Calculated properties

formula	space group	theory	remark	result	experiment
α-CsPbI3	Pm-3m	r²SCAN	-	calculated lowest direct band-gap energy E_dir 1.812 eV	-
monoclinic sodium ferrite	No. 12	PBE+U	-	largest single-site spin moment (m_max) 4.180 Bohr magnetons	NaFeO2 (β, Pna21): ordered moment = 4.2 μB (for Fe, 290 K)
orthorhombic MnInSr2O5F	No. 47	r²SCAN	not the ground state	largest single-site spin moment (m_max) 2.861 Bohr magnetons	-
monoclinic ordered Hf0.5Zr0.5O2	No. 7	GGA-PBE	doubtful	reciprocal of the direction-averaged inverse hole effective mass 1.929 m₀	-